Calculated properties

| Crystal | Symmetry | Theory | Hole effective mass (harmonic mean over directions) [m0] | Polycrystalline shear modulus in the Voigt-Reuss-Hill approximation [GPa] | Isotropic Young's modulus in the Voigt–Reuss–Hill (VRH) scheme [GPa] | Elastic stiffness coefficient c11 [GPa] | Elastic stiffness coefficient c12 [GPa] |
|---|---|---|---|---|---|---|---|
| Hf2FePdP2 | P-4m2 | r2SCAN | 0.821 | 65.79 | 174.4 | 269.6 | 115.0 |